Simulation summary

(110)-oriented WSTe surface (F-43m), 9.0 Å slab by HSE06 → work function φ 5.04 eV
CsCdBr2Cl (P4/mmm) by LAK → electron effective mass m* 0.24 mₑ
Ti4C3Bi (P63/mmc) by PET-OMat-S (machine-learned potential) → elastic constant C44 51.40 GPa, VRH Poisson's ratio 0.291
Mg3Zn2Cd4Se9 (Cm) by PET-MAD-S 1.6 (machine-learned potential) → K0 51 GPa
Rh4Ni5, (100) film, about 8 Å thick ({110} on the underlying cubic axes), with Fe for the outermost Ni by HSE06 → magnetization M 1.33 μ_B/atom
Zr3PbO8 (I-42m), neutral Zr-site vacancy (V_Zr) (4-fold site), 24-atom host supercell, chemical potentials taken from the elemental phases by PBEsol → E_form 16.38 eV
Ti2Fe2IrRhAl2 (P-4m2), neutral Ir-site vacancy (V_Ir), 32-atom simulation cell by PBEsol → calculated highest occupied to lowest unoccupied eigenvalue gap 0.000 eV
(11-20)-oriented CoAuIn3 surface (P3m1), 9.0 Å slab by PBEsol → work function φ 4.43 eV